Calculated properties

As measured, MoB2 (hexagonal, P6/mmm) has a formation enthalpy of -96.3 kJ/mol (298 K).
Q: What does PW91 give for MoB2 in P63/mmc (remark: doubtful: it includes the strain energy of another functional's geometry)?
A: The formation energy is -0.43 eV/atom.

Q: What does DFT (r2SCAN) give for GeO8SiSn2 in Cmmm?
A: The lattice constant a is 6.346 Å, the lattice constant b is 6.480 Å, the lattice constant c is 6.004 Å, the density is 6.270 g/cm³, the mean distance to the nearest neighbour is 1.860 Å and the mean distance from Sn to its 6 nearest neighbours is 2.041 Å.

Task: estimate the rev-vdW-DF2 result for a two-dimensional crystal of cobalt(II) bromide (bilayer, parallel stacking, Br over Co).
Answer: electron affinity 5.98 eV

Q: What does DFT-PBEsol give for CdHgS2Se2Zn2 in P3m1 (superlattice with 2/2 periodicity)?
A: The volume is 23.7 Å³/atom.